Simulation summary

Formula	Symmetry	Case	Method	Remark	Result
gamma-Cu₅Zn₈	-	V_Zn⁰ (11-fold site), 26-atom simulation cell	PBE	doubtful: the average over energy may be far from the value at the Fermi level itself, and can even change the other way	density of states within about 0.4 eV of the Fermi level 0.267 states/eV per atom
La1 Si4 Ti3	Pm, monoclinic	-	r²SCAN	-	density of states within about 0.4 eV of the Fermi level 0.577 states/eV per atom
O5 Ru1 W1	Amm2, orthorhombic	N_O (next to 2 W), ε_biaxial = +0.75%, strain plane (100) in the ordered-cell basis, N doping level 20%	PBEsol	-	density of states within about 0.4 eV of the Fermi level 0.416 states/eV per atom
As1 In3 N1 P1	P3m1, trigonal	Se_P, 1-in-4 replacement	AM05	-	density of states within about 0.4 eV of the Fermi level 0.117 states/eV per atom
NiO	I4/mmm	Fe substituting for Ni, under +2.4% of biaxial strain in the (001) plane, 25% Fe	vdW-DF	not the ground state	density of states within about 0.4 eV of the Fermi level 0.714 states/eV per atom; spin polarisation near the Fermi level -71.04 %; net spin moment of the cell 9.928 μB; largest spin moment on one atom 3.856 μB
Bi3 Se4	R-3m, rhombohedral	Sb_Bi (site 1 of 2), 1-in-12 replacement	r²SCAN+rVV10	doubtful	density of states within about 0.4 eV of the Fermi level 0.331 states/eV per atom
Al5 Mo1	P6₃22, hexagonal	-	r²SCAN	-	density of states within about 0.4 eV of the Fermi level 0.189 states/eV per atom
ordered TiTe₀.₂₅S₀.₇₅	P-6m2, hexagonal	Cᵢ⁰, 32-atom simulation cell	PBE	-	density of states within about 0.4 eV of the Fermi level 0.752 states/eV per atom
HfTeS2	-	sheet	PBE	-	density of states within about 0.4 eV of the Fermi level 0.091 states/eV per atom
Pd1 Se1 Te1	P3m1, trigonal	-	r²SCAN	-	density of states within about 0.4 eV of the Fermi level 0.403 states/eV per atom
Mo1 Nb1 S8 W2	P3m1, trigonal	Bi_W (site 1 of 2), 1-in-6 replacement	PBE+D3(BJ)	doubtful	density of states within about 0.4 eV of the Fermi level 0.267 states/eV per atom
PtTe2	P-3m1	-	rev-vdW-DF2	doubtful	density of states within about 0.4 eV of the Fermi level 0.387 states/eV per atom